r²SCAN gives Pd3AuSn [Cmcm] a states at the Fermi level of 0.35 per eV per atom.
r²SCAN gives CeRh4B4 [P42/nmc] a states at the Fermi level of 0.61 per eV per atom.
r²SCAN+rVV10 gives SnIr2Te6 [C2/m] a states at the Fermi level of 0.40 per eV per atom.
r²SCAN predicts that PaNiAs [P-6m2] has a states at the Fermi level of 0.19 per eV per atom.